Computed values

[DFT-r2SCAN] tetragonal NaTh2Si6N11 (P4bm), (001) facet (remark: may be polar): surface energy γ = 1.95 J/m²
[r2SCAN+U, with HSE06's ε∞] orthorhombic MoPO4 (Cmcm): total (electronic + ionic) dielectric constant = 6.9
[DFT-HSE06] rhombohedral GeSiB31As31 (R3m): ΔEf = -0.08 eV atom⁻¹
[r2SCAN+rVV10] tetragonal ordered GaSb0.75As0.25 (I-42m): mass density = 5.56 g/cm³, decomposition energy ΔEd (compound minus competing phases) = 15 meV/atom, E_coh = 3.20 eV atom⁻¹
[DFT-r2SCAN] BeGeB2N4 (I-42m), (213) surface (remark: may be polar): surface energy γ = 2.66 J/m²
[r2SCAN+U] monoclinic Ca2RhVO6 (P21/c): total (electronic + ionic) dielectric constant = 61.8
[DFT-r2SCAN] rhombohedral Fe7Ga5Al19 (R3), temperature: 300: c-axis lattice thermal conductivity at 300 K from the Boltzmann transport equation with r2SCAN = 1.20 W/m-K
[DFT-HSE06] rhombohedral Ag3Cd5Ga9Te20 (R3): calculated direct band gap = 1.41 eV